InGaZnO4 (amorphous), O atom (bonded to 1 In, 1 Ga and 2 Zn; 2.95 Å from the defect) at an O vacancy holding two H (charge 0; as two H on metals; the missing O was bonded to 1 In and 2 Ga; nearest metals Ga at 2.0 Å, Ga at 2.0 Å, In at 2.4 Å, Zn at 2.9 Å and Zn at 3.0 Å)
functional: HSE06 on r2SCAN geometries
remark: such values missed their lab check; a learned potential made the glass
C_Q(¹⁷O): -2.52 MHz

amorphous In-Ga-Zn oxide (In:Ga:Zn = 2:1:1), O atom (bonded to 3 In and 1 Ga; 3.33 Å from the defect) at interstitial H (charge +1; as a hydroxyl; nearest metals Ga at 2.5 Å, In at 2.6 Å, In at 2.6 Å, Zn at 2.8 Å and In at 2.9 Å)
functional: HSE06 on r2SCAN geometries
remark: such values missed their lab check; a learned potential made the glass; the sign means little, as η is near 1
C_Q(¹⁷O): 2.23 MHz